Simulation summary

Within GGA-PBEsol, Cu3Co2Ni3 (P-4m2) is found to have a crystal density of 9.324 g cm⁻³, an average nearest-neighbor distance of 2.466 angstrom, an a of 3.511 angstrom, a length of lattice vector c of 7.000 angstrom and a ⟨d⟩ from the Cu site to its 12 NNs of 2.484 angstrom.